DFT results

tetragonal La₃Si₂ (P4/mbm)
functional: HSE06+D3
magnetic moment: 0.12 μB per atom